InGaZnO$_4$ (amorphous), Ga atom (bonded to 4 O; 3.10 Å from the defect) at an O vacancy (charge +2; the missing O was bonded to 1 In, 1 Ga and 1 Zn; nearest metals Zn at 2.0 Å, Ga at 2.3 Å, In at 2.5 Å, Ga at 3.1 Å and Ga at 3.3 Å) by DFT-r2SCAN (remark: not checked against measurements; a learned potential made the glass; without the cell's charged background, about 0.2 eV higher per unit of positive charge; with the core hole its sign may differ) -> initial-state gallium 1s core-electron binding energy minus its mean value in the film without defects 0.43 eV, Ga 1s binding energy shift without final-state effects, relative to the same atom in the absence of the defect -0.13 eV
amorphous In-Ga oxide (In:Ga = 3:1), Ga atom (bonded to 5 O; to 4 O without the defect; 3.88 Å from the defect) at an O vacancy (charge +2; the missing O was bonded to 3 In and 1 Ga; nearest metals Ga at 1.9 Å, In at 2.3 Å, In at 2.5 Å, In at 2.5 Å and In at 3.4 Å) by DFT-r2SCAN (remark: not checked against measurements; a learned potential made the glass; includes a lasting rearrangement of the glass; without the cell's charged background, about 0.2 eV higher per unit of positive charge; with the core hole its sign may differ) -> initial-state gallium 1s core-electron binding energy minus its mean value in the film without defects 0.60 eV, Ga 1s binding energy shift without final-state effects, relative to the same atom in the absence of the defect -0.01 eV
Ga$_2$O$_3$ (amorphous), Ga atom (bonded to 4 O and 1 H; to 5 O without the defect; 1.86 Å from the defect) at an O vacancy holding one H (charge -1; as H on metal; the missing O was bonded to 4 Ga; nearest metals Ga at 1.9 Å, Ga at 2.1 Å, Ga at 2.2 Å, Ga at 2.3 Å and Ga at 3.2 Å) by DFT-r2SCAN (remark: not checked against measurements; a learned potential made the glass; metals trap two of the electrons, and in HSE06 such forms are almost never as stable as charge +1; without the cell's charged background, about 0.2 eV higher per unit of positive charge; with the core hole its sign may differ) -> initial-state gallium 1s core-electron binding energy minus its mean value in the film without defects 0.07 eV, Ga 1s binding energy shift without final-state effects, relative to the same atom in the absence of the defect 0.14 eV
non-crystalline In–Ga–Zn oxide with [In]:[Ga]:[Zn] = 1:3:2, Ga atom (bonded to 4 O; 3.96 Å from the defect) at an O vacancy holding one H (charge -1; as H on metal; the missing O was bonded to 2 In, 1 Ga and 1 Zn; nearest metals Ga at 1.8 Å, In at 1.9 Å, Zn at 2.6 Å, In at 3.0 Å and Ga at 3.6 Å) by DFT-r2SCAN (remark: not checked against measurements; a learned potential made the glass; it may ionize in a larger cell; metals trap two of the electrons, and in HSE06 such forms are almost never as stable as charge +1; without the cell's charged background, about 0.2 eV higher per unit of positive charge; with the core hole its sign may differ) -> initial-state gallium 1s core-electron binding energy minus its mean value in the film without defects 0.42 eV, Ga 1s binding energy shift without final-state effects, relative to the same atom in the absence of the defect 0.26 eV
non-crystalline In–Ga–Zn oxide with [In]:[Ga]:[Zn] = 1:2:1, Ga atom (bonded to 4 O; 3.20 Å from the defect) at an O vacancy (charge +2; the missing O was bonded to 1 In and 2 Ga; nearest metals Ga at 2.1 Å, In at 2.4 Å, Ga at 2.5 Å, Ga at 3.2 Å and Ga at 3.4 Å) by DFT-r2SCAN (remark: not checked against measurements; a learned potential made the glass; without the cell's charged background, about 0.2 eV higher per unit of positive charge; with the core hole its sign may differ) -> initial-state gallium 1s core-electron binding energy minus its mean value in the film without defects -0.18 eV, Ga 1s binding energy shift without final-state effects, relative to the same atom in the absence of the defect 0.02 eV